GGA-PBEsol gives a chromium atom occupying a molybdenum lattice site (8-fold site) in Mo3Ta4W2 (space group P-3m1) (1 out of 12) a density of states within about 0.4 eV of the Fermi energy of 0.614 states/eV per atom. PET-MAD-S 1.6 (machine-learned potential) gives AgPd4Sn (space group R3) a polycrystalline shear modulus in the Voigt-Reuss-Hill approximation of 37.50 GPa, a Hill-averaged Young's modulus of 103.0 GPa, a maximum zone-centre vibrational frequency of the computational cell of 196.6 cm⁻¹, an excess enthalpy over a mechanical mixture of R32 Pd5Sn and R32 Ag5Sn of 2.970 meV per atom, a VRH Poisson's ratio of 0.373 and a longitudinal acoustic velocity (polycrystalline average) of 4.077 km s⁻¹. GGA-PBEsol gives Ba2BrFN2Sr2 (space group P2/m) (remark: doubtful) an average electron effective mass of 0.60 m_e. HSEsol predicts that a (110) slab of AgBi2CuIn2 (space group F222) (t_film = 9.7 Å) has a workfunction of 4.23 eV. r2SCAN+SOC gives Ir3Ru (space group P4/mmm) a density of states within about 0.2 eV of the Fermi energy of 0.888 states/eV per atom and a ⟨v_F⟩ of 6.221 10⁵ m/s. r2SCAN meta-GGA predicts that a (11-20) slab of Ag2Co3Cu2 (space group R3m) (t_film = 5.2 Å) has a workfunction of 4.27 eV. PET-MAD-S 1.6+D3(BJ) (machine-learned potential) predicts that Ge2S3Se5Sn2 (space group Pm) has a formation energy per atom of -0.35 eV/atom. SOGGA gives a lithium atom occupying a silver lattice site (site 2 of 5) in AgCu (space group P4mm) (1 out of 20) a substitution energy E_sub of -0.35 eV. HSE06 hybrid DFT predicts that GaMnNiRh (space group F-43m) has a computed energy gap of 0.00 eV. CHGNet 0.3.0 (machine-learned potential) predicts that the (110) surface of L10 NiFe (space group P4/mmm) (3.5 Å film) has a γ_surf of 1.62 J m⁻². MACE-MPA-0 (machine-learned potential) gives Ni5Pt2 (space group C2/m) a bulk modulus B of 215 GPa. r2SCAN meta-GGA gives a silicon atom occupying a carbon lattice site in C2CrO6Rb (space group R-3) (1 out of 8) a computed widest DOS gap near the Fermi level E_F of 2.684 eV and a computed energy gap between occupied and unoccupied states of 2.684 eV. r2SCAN meta-GGA gives Pt4Cu3Sn (space group I4/mmm) a cell parameter a of 4.030 Å, a lattice constant c of 14.20 Å, a ρ of 15.70 g/cc, a ⟨d_NN⟩ of 2.652 Å and a shortest interatomic distance d_min of 2.623 Å. optB88-vdW predicts that a (001) slab of CaO2 (space group Immm) (t_film = 13.7 Å) has a CBM depth below vacuum of 2.60 eV. HSE06 hybrid DFT predicts that a slab model of the (100) surface of FeNi8Pt2 (~12 Å thick, indexed on the ordered crystal's axes, outermost Pt replaced by Co) has a workfunction of 3.98 eV. GGA-PBEsol predicts that a barium atom occupying a strontium lattice site (site 1 of 2) in LiO9Ru2Sr3 (space group P-3) (1 out of 9) has a density of states within about 0.4 eV of the Fermi energy of 0.558 states/eV per atom. vdW-DF predicts that the (110) surface of MgLaSi2 (space group I41/amd) (7.6 Å film) (remark: doubtful: it includes the strain energy of another functional's geometry) has a γ_surf of 1.01 J m⁻². HSE06 hybrid DFT gives a copper atom occupying a magnesium lattice site in ordered SrMg0.5Zn0.5 (space group R3m) (1 out of 7) a substitution energy E_sub of -0.19 eV. HSE06 hybrid DFT predicts that Cd2Hg2S5Zn (space group I-4m2) has a cell volume per atom of 24.5 Å³ per atom. r2SCAN+rVV10 gives a neutral phosphorus self-interstitial in Al2As5Ga4P (space group P1) (24-atom supercell, referenced to the pure elements) (remark: doubtful: it includes the strain energy of another functional's geometry) a formation enthalpy of 3.19 eV. r2SCAN meta-GGA gives a zirconium atom occupying a titanium lattice site (8-fold site) in Ge3OTi5 (space group P63/mcm) (1 out of 20) a density of states within about 0.4 eV of the Fermi energy of 0.540 states/eV per atom. DFT-LDA predicts that a (110) slab of PV (space group I41md) (t_film = 13.3 Å) has a workfunction of 4.51 eV. r2SCAN meta-GGA predicts that the (110) surface of CaAuInGa (space group Cmc21) (4.2 Å film) (remark: doubtful) has a density of states within about 0.2 eV of the Fermi energy of 0.782 states/eV per atom. GGA-PBEsol gives Al2As8Ga3In3 (space group Cm) a cell parameter a of 7.128 Å, a b of 4.115 Å and a lattice constant c of 27.10 Å.